DFT results

| Compound | Method | Remark | Thermochemical threshold at 0 K [eV] |
|---|---|---|---|
| the gas-phase dissociative ionization e⁻ + CuCl2 → CuCl⁺ + Cl + 2 e⁻ | B2GP-PLYP-D3(BJ)//ωB97X-D3(BJ) | not checked against measurements; the double hybrid and the other functionals disagree | 11.96 |
| gas-phase dissociative ionization e⁻ + MoMeF2 → MoMeF⁺ + F + 2 e⁻ | ωB97M-V//ωB97X-D3(BJ) | not checked against measurements | 13.39 |
| gas-phase dissociative ionization e⁻ + ZnCpCl → ZnCl⁺ + Cp + 2 e⁻ | r2SCAN-D4//ωB97X-D3(BJ) | not checked against measurements | 11.88 |
| dissociative ionization of gas-phase CrO2 by electron impact to give CrO⁺ + O + 2e⁻ | PBE0-D3(BJ)//ωB97X-D3(BJ) | not checked against measurements | 13.17 |
| the gas-phase dissociative ionization e⁻ + VOCl3 → VOCl2 + Cl⁺ + 2 e⁻ | CCSD(T)//ωB97X-D3(BJ) | not checked against measurements; some of this molecule's thresholds have a large triples correction | 16.37 |
| the gas-phase dissociative electron attachment e⁻ + Zn(iBu) → Zn + iBu⁻ | r2SCAN-D4//ωB97X-D3(BJ) | not checked against measurements | 0.67 |
| gas-phase ion-pair formation e⁻ + GaMe(NHtBu) → Ga(NHtBu)⁺ + CH3⁻ + e⁻ | r2SCAN-D4//ωB97X-D3(BJ) | not checked against measurements | 8.83 |
| gas-phase ion-pair formation e⁻ + SiMe3(OMe) → SiMe2(OMe)⁺ + CH3⁻ + e⁻ | ωB97M-V//ωB97X-D3(BJ) | not checked against measurements | 9.84 |